First-principles data

rev-vdW-DF2//r²SCAN+rVV10 gives the removal of one surface atom as SiF4(g) on H-terminated Si(100)-(2×1), one H per dimer atom, with 5.1 HF per nm² adsorbed (1.18 nm² surface cell) (remark: not checked against measurements; a rebuilt layer, which a real surface needn't reach; an upper bound) a lowest removal energy found among the sites, with any ligands supplied by the surface of 2.52 eV. RPBE//r²SCAN+rVV10 gives the removal of one surface atom as Ge(g) on Ge(111), with one H on each top Ge atom, after adsorbing 7.2 O per nm² (1.25 nm² cell) (remark: not checked against measurements; an upper bound) a lowest removal energy found among the sites, with any ligands supplied by the surface of 4.64 eV. HSE06//r²SCAN+rVV10 predicts that the removal of one surface atom as SiF4(g) on rearranged a-Si3N4 with F and NH, loaded with 5.2 adsorbed HF per nm² (1.16 nm² surface cell) (remark: not checked against measurements; a rebuilt layer, which a real surface needn't reach; an upper bound; one patch of a glass that a learned potential made) has a lowest removal energy found among the sites, with any ligands supplied by the surface of 2.77 eV. rev-vdW-DF2//r²SCAN+rVV10 gives the removal of one surface atom as H2O(g) on initially clean (1-102) facet of α-phase Al2O3 with HBr adsorbed to a surface density of 6.6 × 10¹⁴ molecules/cm² (1.22 nm² surface cell) (remark: not checked against measurements; a rebuilt layer, which a real surface needn't reach; an upper bound) a lowest removal energy found among the sites, with any ligands supplied by the surface of 2.40 eV. RPBE//r²SCAN+rVV10 predicts that the removal of one surface atom as AlF3(g) on AlN(0001) with 75% of the surface Al atoms terminated by OH and 25% by H2O, after adsorption of 8.0 HF/nm² (1.00 nm² surface cell) (remark: not checked against measurements; a rebuilt layer, which a real surface needn't reach; an upper bound; the polar slab has an unscreened field; the starting surface has a lower form) has a lowest removal energy found among the sites, with any ligands supplied by the surface of 2.95 eV. HSE06//r²SCAN+rVV10 predicts that the removal of one surface atom as Ga(g) on O/GaAs(110) with 13.3 O atoms nm⁻² adsorbed on the originally clean surface (1.35 nm² surface cell) (remark: not checked against measurements; a rebuilt layer, which a real surface needn't reach; an upper bound) has a lowest removal energy found among the sites, with any ligands supplied by the surface of 5.91 eV. RPBE//r²SCAN+rVV10 gives the removal of one surface atom as WO2F2(g) on initially bare monoclinic WO3(001), after replacing 2.8 O per nm² by 2 F each (1.08 nm² cell) (remark: not checked against measurements; an upper bound) a lowest removal energy found among the sites, with any ligands supplied by the surface of 0.65 eV. rev-vdW-DF2//r²SCAN+rVV10 gives the removal of one surface atom as HfF(g) on F/HfN(100) with 19.6 F atoms nm⁻² adsorbed on the originally clean surface (0.81 nm² surface cell) (remark: not checked against measurements; a rebuilt layer, which a real surface needn't reach; an upper bound; the slab may be too thin) a lowest removal energy found among the sites, with any ligands supplied by the surface of 7.56 eV.